Calculated properties

Crystal & Symmetry & Method & Spin Hall conductivity (HSE06) [ħ/e S/cm] & σ$_{SH}$ (HSE06, spin ∥ spin current) [ħ/e S/cm] \\
\hline
zirconium tritelluride & P2$_1$/m & HSE06, intrinsic part, bands filled at 300 K & 33 & 102 \\
Mo3 Sb2 Te3 & C2/m & HSE06, intrinsic part, bands filled at 300 K & -7 & 20 \\
bismuth cadmium telluride Bi$_6$CdTe$_4$ & P$\bar{3}$m1 & HSE06, intrinsic part, bands filled at 300 K & 283 & 181 \\
Li-Sn-Bi compound LiSnBi$_3$ & R$\bar{3}$m & HSE06, intrinsic part, bands filled at 300 K & 558 & 125 \\
hafnium tantalum carbide HfTa$_2$C$_2$ & R$\bar{3}$m & HSE06, intrinsic part, bands filled at 300 K & -894 & 31 \\
K-Tl-Bi compound K$_2$TlBi$_3$ & P$\bar{3}$m1 & HSE06, intrinsic part, bands filled at 300 K & 180 & 103 \\
pilsenite (Bi$_4$Te$_3$) & R$\bar{3}$m & HSE06, intrinsic part, bands filled at 300 K & 541 & 237 \\
Li-Mo-Os-Ir compound LiMoOsIr & F$\bar{4}$3m & HSE06, intrinsic part, bands filled at 300 K & 402 & 0 \\
α-tantalum hemicarbide & P$\bar{3}$m1 & HSE06, intrinsic part, bands filled at 300 K & -1392 & 99 \\
osmium digermanide & C2/m & HSE06, intrinsic part, bands filled at 300 K & 10 & 13 \\
Ba-Th-Tl-Pb compound Ba$_3$ThTl$_2$Pb$_6$ & P$\bar{3}$m1 & HSE06, intrinsic part, bands filled at 300 K & 412 & 262 \\
scandium bismuth telluride Sc$_2$BiTe & P$\bar{6}$m2 & HSE06, intrinsic part, bands filled at 300 K & -114 & 81 \\